Computed values

| formula | space group | system | method | remark | result |
|---|---|---|---|---|---|
| amorphous carbon hydrogenated to 36 at.% H (model composition C96H54) | - | reaction C=C + HBr → C(Br)-CH of one molecule with one C=C bond, mean over 3 typical bonds | r2SCAN+rVV10 | this method missed its lab check on reaction energies; the glass is a bond-switching model; many such bonds gave no path | product-state energy with the free molecule plus empty glass as the zero of energy (negative = more stable) 1.23 eV |
| Zn_4 cluster on the clean InP(110) surface | - | lowest heaped or upright form | r2SCAN+rVV10 | the heaped form may be barely stable, or a saddle | minimum intra-cluster Zn-Zn bond length 2.46 Å; shortest distance to a surface P atom 2.34 Å; qB(cluster) 0.66 e; net Hirshfeld spin moment of the cluster 0.0 μ_B; cluster/support interaction energy with the isolated cluster kept at its adsorbed geometry (positive for attraction) 3.25 eV |
| HfSiO4 | I41/amd | F on O's site next to La on Hf's site, in its lowest form at each charge | HSE06 | the supercell may bias an open shell's anisotropy; not checked against measurements | lowest principal elastic dipole moment at charge +1 and EF = Ev (positive sign: defect expands the lattice) 21.7 eV; intermediate principal value of the elastic dipole tensor (positive = expansive) for charge state +1, Fermi level at the VBM 27.3 eV; highest elastic dipole principal value for the defect with charge +1, Fermi level at the top of the valence band (expansion positive) 33.6 eV |
| Al2O3 film on the GaN(0001) substrate | - | O atom (bonded to 3 Al at 1.77 to 1.99 Å; 2.5 Å from the defect's centre; 4.2 Å into the amorphous Al2O3 from the interface at the N face (000-1) of GaN) at interstitial H (charge -1; 4.2 Å into the amorphous Al2O3 from the interface at the Ga face (0001) of GaN) in a stack | HSE06 ΔSCF | atoms' shifts narrowly missed their lab check; one small model of the interface; the glass has partly ordered | defect-induced shift in the O 1s binding energy of the same atom -1.05 eV |
| amorphous In-Ga-Zn oxide (In:Ga:Zn = 10:1:1) | - | O atom (bonded to 3 In and 1 Ga; 2.42 Å from the defect) at interstitial H (charge -1; as H on metal; nearest metals In at 1.9 Å, In at 2.1 Å, Ga at 2.3 Å, Ga at 2.6 Å and In at 2.8 Å) | HSE06 on r2SCAN geometries | such values missed their lab check; a learned potential made the glass; usually not the lowest form at this charge | ¹⁷O quadrupole coupling constant (C_Q) -4.01 MHz |
| I atom adsorbed on Rh(111) at a Cl precoverage of 7.0 nm⁻² | - | 1.01 nm² cell | rev-vdW-DF2 | - | Bader net charge Q_ads 0.14 e; work function change upon adsorption, ΔΦ 0.19 eV; wavenumber of the stiffest harmonic adsorbate mode 138 1/cm |
| adsorbate-free In2O3(111) in the bixbyite structure | - | surface In atom (bonded to 5 O, and to N of the adsorbate; 0.9 Å below the adsorbate-free surface's top heavy atom) beside intact adsorbed aniline, coverage 0.56 per nm² | r2SCAN on r2SCAN+rVV10 geometries | - | net Bader charge of the indium atom in the ground state 1.89 e; In Bader charge (core-hole state, incl. hole charge) 2.32 e |
| gaseous Ni(OH)(dmap) | - | name: (1-dimethylamino-2-propoxo)(hydroxo)nickel | ωB97M-V without VV10//ωB97X-D3(BJ) | - | μ 2.81 D |
| Zr-doped anatase TiO2 (I41/amd) with 3.12% of the Ti sites substituted (9.1×10²⁰ cm⁻³) | - | periodic array of neutral dopants, at the undoped r2SCAN lattice | r2SCAN | not checked against measurements | mean Δa/a0 (free cell) 0.267 %; relative c-axis expansion expected on cell optimization 0.455 %; strain normal to the c axis if the cell were allowed to relax 0.173 %; Δa/a per unit doping concentration 2.92 Å3; calculated energy gap change attributable purely to doping-induced lattice strain 0.001 eV |
| excess Ni atom dissolved in methylated organosilicate (SiCOH), one –CH3 per Si | - | charge +1, mean over cells' lowest sites | r2SCAN | the glass is a bond-switching model | atoms-in-molecules (AIM) charge on Ni 0.75 e; N↑ − N↓ 1 μ_B |
| bare W(110) slab | - | O atom (bonded to S) of intact adsorbed MeSO3H, coverage 0.88 per nm² | r2SCAN ΔSCF on r2SCAN+rVV10 geometries | its lab check passed, but had no case like this; at best metastable, as a reacted form is lower; a charge-transfer final state, so the main line may lie higher | O 1s core-level binding energy relative to EF (calibrated against one experimental peak) 532.56 eV |
| cubic yttrium sesquioxide | Ia-3 | germanium on the yttrium site complexed with an yttrium vacancy, charge -1, spin 1/2, on the Y site with 6 O at a mean 2.28 Å and the Y site with 6 O at a mean 2.28 Å, about C1 symmetry, nucleus: Y with 6 O at 2.24 to 2.33 Å, 5.05 Å from the atom with the most spin | DD-PBE0 on HSE06 geometries | this charge is never the stable one | integrated spin magnetization in the atom's Voronoi volume 0.001 electrons |
| one gallium atom on an unsupported hexagonal BN monolayer with a 21.8° tilt boundary of five- and seven-membered rings, with N-N bonds | - | at the transition state for passing through | r2SCAN+rVV10 | - | Δz from the sheet mid-plane (positive upward) -0.85 Å; atoms-in-molecules (AIM) charge on Ga 1.20 e; Hirshfeld spin moment of Ga 0.09 μ_B; N↑ − N↓ 1 μ_B; minimum Ga–N distance 1.82 Å; minimum Ga–B distance 2.03 Å |
| amorphous InGaZnO_x (In/Ga/Zn molar ratio 3/2/1) | - | O atom (bonded to 1 In, 1 Ga and 1 Zn; 3.47 Å from the defect) at interstitial H (charge +1; as a hydroxyl; nearest metals Ga at 2.4 Å, In at 2.6 Å, Ga at 2.7 Å, Ga at 2.7 Å and In at 3.2 Å) | r2SCAN | such values missed their lab check; a learned potential made the glass | ¹⁷O quadrupole coupling constant (C_Q) 4.70 MHz; ηQ 0.78 |
| a-GaZnO (Ga:Zn = 1:2) | - | Zn atom (bonded to 4 O; 3.96 Å from the defect) at interstitial H (charge -1; as a hydroxyl; nearest metals Ga at 2.5 Å, Zn at 2.6 Å, Zn at 2.7 Å, Zn at 2.8 Å and Ga at 2.8 Å) | HSE06 on r2SCAN geometries | such values missed their lab check; a learned potential made the glass; metals trap two of the electrons, and in HSE06 such forms are almost never as stable as charge +1 | ⁶⁷Zn quadrupole coupling constant (C_Q) 12.3 MHz |
| zinc blende AlN with C on 2.08% of the anion sites and O on 2.08% of the anion sites | - | stress-free, Al48CN46O cell | HSE06 on r2SCAN+rVV10 geometries | this method missed its lab check | calculated bandgap energy (counting any defect levels) 3.52 eV |
| substitutional Hf on the Ta site in amorphous Ta75Si25 | - | mean over sites | RPBE on r2SCAN geometries | not checked against measurements; a learned potential made the glass; only 2 sites gave a value; sites were chosen for an easy hop of the host's atom | binding energy to a neighboring Ta vacancy (positive = attractive) 0.26 eV; vacancy exchange barrier with a neighboring Ta vacancy 0.36 eV; difference in vacancy-mediated diffusion activation energy from Ta self-diffusion, taken as barrier difference less vacancy binding energy -0.56 eV |
| zinc blende carborundum | - | nitrogen interstitial defect, net spin 0 μB at charge +1 and 1 μB at charge 0 | HSE06 | the spin is unsure; such energies were too low in their lab check | vertical photoluminescence energy for electron capture at charge +1 0.61 eV; E_opt (vertical), electron photoionization to the conduction band from charge 0 1.54 eV; vertical PL energy, valence band hole captured by the defect at q = 0 0.68 eV; vertical valence-band-to-defect transition energy, initial charge +1 1.62 eV |
| unsupported 8-cation-layer (101) slab cleaved from ferroelectric o-Hf0.5Zr0.5O2 (Pca21) | - | polar axis c, Hf and Zr in alternate planes, with 1 × (O added as a peroxide) on each face per 37 Å² cell | HSE06 on r2SCAN+rVV10 geometries | this method missed its lab check; it may have no barrier to the lower form; only metastable; the k-mesh can miss a band edge | ionisation potential from the bulk valence band maximum at the positively polarised face 6.97 eV; ionization energy (IE) from the bulk VBM at the face with negative polarization charge 9.33 eV |
| amorphous Ga-Zn oxide (Ga:Zn = 2:1) | - | Zn atom (neighbours O at 1.87, 1.92, 1.94 and 2.46 Å; nearest metal Ga at 2.82 Å; 2.81 Å from the defect) at interstitial H (charge +1; as a hydroxyl; nearest metals Ga at 2.3 Å, Ga at 2.5 Å, Ga at 2.5 Å, Ga at 2.7 Å and Zn at 2.8 Å) | LAK ΔSCF on r2SCAN geometries | not checked against measurements; a learned potential made the glass; includes a lasting rearrangement of the glass; without the cell's charged background, about 0.2 eV higher per unit of positive charge | Zn 2p core-level binding energy shift relative to the Zn average in the defect-free film 0.62 eV |
| a single Al adatom at an A step (with a square microfacet) of Au(111) | - | - | transition-state theory on RPBE with r2SCAN+rVV10's prefactor | the same calculation in r2SCAN+rVV10 missed its lab check on barriers; a lower site may have been missed; the adatom is metastable, as it's lower once it enters or rearranges the surface | hop frequency per pathway along the bottom of the step at 25 °C 19 s⁻¹; hop frequency per pathway along the bottom of the step at 100 °C 4100 s⁻¹; hop frequency per pathway along the bottom of the step at 250 °C 1.8e+06 s⁻¹; hop frequency per pathway along the bottom of the step at 400 °C 5.4e+07 s⁻¹ |
| hexagonal lanthanum sesquioxide | - | iridium on the lanthanum site | r2SCAN | - | nearest-neighbour Ir–O distance, charge state +1 1.89 Å; Δr(Ir) from the lattice site, q = +1 0.99 Å; nearest-neighbour Ir–O distance, charge state 0 1.89 Å; Δr(Ir) from the lattice site, q = 0 1.07 Å; nearest-neighbour Ir–O distance, charge state -1 1.98 Å; Δr(Ir) from the lattice site, q = -1 1.18 Å |
| reaction SiH4* + F* → SiH3* + HF* on Si-terminated PtSi(011) (axes b < a < c) precovered with 5.1 F per nm² | - | 1.58 nm² cell | harmonic transition-state theory on rev-vdW-DF2 | this method missed its lab check on clean surfaces' barriers; it may split as it lands; the surface itself rearranges; the barrier may be too high, as the path starts above the reactants' lowest state | base-10 logarithm of the per-site forward rate constant in s⁻¹ at 200 °C and unit coverages -8.0; base-10 logarithm of the per-site forward rate constant in s⁻¹ at 300 °C and unit coverages -4.5; base-10 logarithm of the per-site forward rate constant in s⁻¹ at 400 °C and unit coverages -2.1 |
| amorphous Ga-Zn oxide (Ga:Zn = 1:1) | - | O atom (bonded to 1 Ga and 2 Zn; 2.54 Å from the defect) at interstitial H (charge -1; as H on metal; nearest metals Zn at 1.6 Å, Zn at 2.2 Å, Zn at 2.4 Å, Zn at 2.8 Å and Ga at 2.8 Å) | r2SCAN | such values missed their lab check; a learned potential made the glass; usually not the lowest form at this charge; includes a lasting rearrangement of the glass | ¹⁷O quadrupole coupling constant (C_Q) 3.32 MHz; ηQ 0.66 |
| zinc blende GeSi | F-43m | selenium on the germanium site | r2SCAN with HSE06 band edges | unreliable, as a larger cell changes the relaxation energy greatly | relaxation energy for electron capture in charge state +2 0.09 eV |
| transition state of the gas-phase abstraction Ni(EtCp)2 + CH3 → Ni(cyclo[C(CHCH3)CHCHCHCH])(EtCp) + CH4 | - | doublet path | ωB97X-D3(BJ) | spin-contaminated | length of the C-H bond being cleaved 1.25 Å; C–H Mayer BO (bond being broken) 0.60; forming C–H bond length 1.48 Å; Mayer bond order of the forming C-H bond 0.45 |
| amorphous InGaZnO_x (In/Ga/Zn molar ratio 1/3/2) | - | Ga atom (bonded to 4 O; 3.33 Å from the defect) at an O vacancy holding one H (charge -1; as H on metal; the missing O was bonded to 2 Ga and 1 Zn; nearest metals Ga at 1.5 Å, Ga at 1.7 Å, Zn at 2.3 Å, Ga at 3.2 Å and Ga at 3.3 Å) | r2SCAN | not checked against measurements; a learned potential made the glass; metals trap two of the electrons, and in HSE06 such forms are almost never as stable as charge +1; without the cell's charged background, about 0.2 eV higher per unit of positive charge; with the core hole its sign may differ | initial-state gallium 1s core-electron binding energy minus its mean value in the film without defects -0.19 eV; Ga 1s BE shift (initial state only, same atom, defective minus pristine) 0.07 eV |
| Mo(CH2CHCHCH2)3* → Mo(CH2CHCHCH2)2(CH2CHCHCH)* + H* on Mo(110) | - | - | RPBE//rev-vdW-DF2 | - | transition-state energy relative to the adsorbed reactant 0.24 eV; apparent activation barrier, referenced to the gas-phase reactant -3.20 eV |
| a-InGaO (In:Ga = 1:2) | - | Ga atom (bonded to 4 O at 1.80 to 1.94 Å) (the higher in coupling of 2 such), defect-free, quenched sample 3 | HSE06 on r2SCAN geometries | such values missed their lab check; a learned potential made the glass | ⁷¹Ga quadrupole coupling constant (C_Q) 23.5 MHz |
| the reaction Si2H6* → SiH3SiH2* + H* on Ni/Si-terminated NiSi(111) precovered with 2.6 PF3 per nm² | - | 1.16 nm² cell | RPBE//rev-vdW-DF2 | the layer rearranges into a higher form than its reference, and a lower one may exist; it binds differently on the clean surface; the clean surface's value is doubtful | ETS(covered) − ETS(clean), both relative to the gas phase 0.91 eV |
| CHOH on acac-precovered Ir(111) (1.9 acac/nm²) | - | 1.61 nm² cell, acac: acetylacetonate | optB88-vdW//rev-vdW-DF2 | the same calculation in rev-vdW-DF2 missed its lab check on clean surfaces; the clean surface's cell may differ in width | shift in adsorption energy vs. the clean surface (positive if weaker) 0.02 eV |
| dissociation of adsorbed SiCl2I2 into adsorbed SiClI2 and adsorbed Cl on the Si-terminated (021) surface of ZrSi2 (c < a < b setting) | - | - | optB88-vdW//rev-vdW-DF2 | not checked against measurements | reaction energy with each species adsorbed separately -1.55 eV |